DFT results

Within RPBE//rev-vdW-DF2, the ring opening of adsorbed cyclo[BBB] to adsorbed BBB on Mo(110) is found to have a reaction barrier measured from the adsorbed reactant of 0.09 eV.

Within rev-vdW-DF2, the reaction AlHF2* → AlF2* + H* on Ru(0001) (remark: this method missed its lab check) is found to have a reaction barrier measured from the adsorbed reactant of 0.06 eV and a transition-state energy referenced to the vapor-phase reactant of -2.35 eV.

Within r²SCAN+rVV10//rev-vdW-DF2, the reaction SiHCl2* → SiCl2* + H* on Ni/Si-terminated NiSi(111) (remark: the same calculation in rev-vdW-DF2 missed its lab check) is found to have a reaction barrier measured from the adsorbed reactant of 0.34 eV.

the reaction Ti(N(CH3)2)2Cl2* → Ti(N(CH3)2)2Cl* + Cl* on Si-terminated C54-TiSi2(111) was studied in RPBE//rev-vdW-DF2 (remark: the reactant is unbound in this method, so this means little), where its reaction barrier measured from the adsorbed reactant equals 0.91 eV.

Within optB88-vdW//rev-vdW-DF2, the reaction Ni(CH2CHCH2)(Cp)* → Ni(CH2CCH2)(Cp)* + H* on Ni-terminated δ-Ni2Si(100) (axes b < a < c) (remark: the same calculation in rev-vdW-DF2 missed its lab check; the barrier may be too low, as DFT didn't follow the whole path; DFT didn't follow the whole path) is found to have a reaction barrier measured from the adsorbed reactant of 1.65 eV and a transition-state energy referenced to the vapor-phase reactant of -1.45 eV.

Within RPBE//rev-vdW-DF2, bond scission in adsorbed C2H6 to give 2 CH3* on the Al/Co-terminated surface of CoAl(110) (remark: only an estimate, as no saddle converged; the reactant is unbound in this method, so this means little) is found to have a reaction barrier measured from the adsorbed reactant of 2.89 eV.

the reaction Ir(acac)2* → Ir(acac)* + acac* on Al/Ir-terminated IrAl(110) (acac: acetylacetonate) was studied in optB88-vdW//rev-vdW-DF2 (remark: the same calculation in rev-vdW-DF2 missed its lab check; DFT didn't follow the whole path), where its reaction barrier measured from the adsorbed reactant equals 1.59 eV.

Within RPBE//rev-vdW-DF2, the surface reaction Al(C2H5)Br2_ads → AlBr2_ads + C2H5_ads on Al3Ta(110), Al termination (remark: the saddle is mainly another motion than the bond's breaking) is found to have a reaction barrier measured from the adsorbed reactant of 0.70 eV and a transition-state energy referenced to the vapor-phase reactant of -0.47 eV.

Within rev-vdW-DF2, CH2NH2* dissociation into CH2* and NH2* on W(110) (remark: this method missed its lab check) is found to have a reaction barrier measured from the adsorbed reactant of 0.77 eV.

Within optB88-vdW//rev-vdW-DF2, Al(C2H5)I2(ads) → Al(C2H5)I(ads) + I(ads) on Al-terminated γ-TiAl(110) (remark: the same calculation in rev-vdW-DF2 missed its lab check) is found to have a reaction barrier measured from the adsorbed reactant of 0.03 eV and a transition-state energy referenced to the vapor-phase reactant of -1.94 eV.

SiH3CH2CHCH2_ads → SiH2CH2CHCH2_ads + H_ads on silicon-terminated NiSi2(111) was studied in optB88-vdW//rev-vdW-DF2 (remark: the same calculation in rev-vdW-DF2 missed its lab check), where its reaction barrier measured from the adsorbed reactant equals 0.81 eV and its transition-state energy referenced to the vapor-phase reactant equals -0.30 eV.

the reaction Ir(MeCp)(chd)* → Ir(cyclo[C(CH2)CHCHCHCH])(chd)* + H* on Ir(211) (chd: 1,3-cyclohexadiene) was studied in optB88-vdW//rev-vdW-DF2 (remark: the same calculation in rev-vdW-DF2 missed its lab check), where its reaction barrier measured from the adsorbed reactant equals 1.57 eV and its transition-state energy referenced to the vapor-phase reactant equals -3.21 eV.

RhCl(PF3)2* dissociation into RhCl(PF3)* and PF3* on Rh(111) with 5.1 preadsorbed C2H5 per nm² (periodic surface cell of 1.57 square nanometres) was studied in RPBE//rev-vdW-DF2 (remark: the reactant is unbound in this method, so this means little), where its reaction barrier measured from the adsorbed reactant equals 0.38 eV.

Within optB88-vdW//rev-vdW-DF2, the dissociation of adsorbed CNH2 into adsorbed CNH and H on the Co/Si-terminated CoSi(100) surface (remark: the same calculation in rev-vdW-DF2 missed its lab check) is found to have a reaction barrier measured from the adsorbed reactant of 0.82 eV.

Within optB88-vdW//rev-vdW-DF2, the ALD surface step Rh(CH3NC(CH3)NCH2)* → Rh* + CH3NC(CH3)NCH2* on the Al/Rh-terminated RhAl(110) slab (remark: the same calculation in rev-vdW-DF2 missed its lab check; an earlier saddle may be higher) is found to have a reaction barrier measured from the adsorbed reactant of 0.33 eV.

Within rev-vdW-DF2, the reaction Mo(N(CH3)2)2(NH)* → Mo(N(CH3)2)2* + NH* on Mo/N-terminated β-Mo2N(001) (remark: this method missed its lab check) is found to have a reaction barrier measured from the adsorbed reactant of 1.17 eV.

the reaction Ru(chd)(CO)3* → Ru(chd)(CO)2* + CO* on Ru/Si-terminated CsCl-type RuSi(110) (chd: 1,3-cyclohexadiene) was studied in r²SCAN+rVV10//rev-vdW-DF2 (remark: the same calculation in rev-vdW-DF2 missed its lab check; DFT didn't follow the whole path; the saddle is mainly another motion than the bond's breaking), where its reaction barrier measured from the adsorbed reactant equals 0.11 eV and its transition-state energy referenced to the vapor-phase reactant equals -0.65 eV.

Within RPBE//rev-vdW-DF2, *AlHCl → *AlH + *Cl on theta-CuAl2(001) (Al-terminated) is found to have a reaction barrier measured from the adsorbed reactant of 0.55 eV.

cyclo[CH(SiI)CHCHCHCH]* → cyclo[CH(Si)CHCHCHCH]* + I* on Si-terminated RhSi(011) (MnP type, b < a < c) was studied in RPBE//rev-vdW-DF2 (remark: the saddle has no imaginary mode on a rigid slab), where its reaction barrier measured from the adsorbed reactant equals 0.44 eV.

CH2NH_ads → CHNH_ads + H_ads on silicon-terminated NbSi2(10-12) was studied in rev-vdW-DF2 (remark: this method missed its lab check), where its reaction barrier measured from the adsorbed reactant equals 0.65 eV and its transition-state energy referenced to the vapor-phase reactant equals -1.27 eV.

COOH* dissociation to CO* and OH* on the silicon-terminated hexagonal MoSi2(10-11) surface was studied in optB88-vdW//rev-vdW-DF2 (remark: the same calculation in rev-vdW-DF2 missed its lab check; the surface itself rearranges), where its reaction barrier measured from the adsorbed reactant equals 0.91 eV.

the dissociation of adsorbed SiCl3CH3 into adsorbed CH3 and SiCl3 on Si-terminated ZrSi2(021) (lattice parameters c < a < b) was studied in r²SCAN+rVV10//rev-vdW-DF2 (remark: the same calculation in rev-vdW-DF2 missed its lab check), where its reaction barrier measured from the adsorbed reactant equals 1.86 eV and its transition-state energy referenced to the vapor-phase reactant equals 1.45 eV.

the decomposition Si3H8* → SiH3SiH2SiH2* + H* over Si-terminated PtSi(011), indexed with b < a < c was studied in optB88-vdW//rev-vdW-DF2 (remark: the same calculation in rev-vdW-DF2 missed its lab check), where its reaction barrier measured from the adsorbed reactant equals 0.37 eV and its transition-state energy referenced to the vapor-phase reactant equals -0.22 eV.

the splitting of adsorbed NH into hydrogen and nitrogen adatoms on the HfN(100) face with a mixed hafnium and nitrogen termination was studied in r²SCAN+rVV10//rev-vdW-DF2 (remark: the same calculation in rev-vdW-DF2 missed its lab check; the program warned about an electronic state), where its reaction barrier measured from the adsorbed reactant equals 2.12 eV.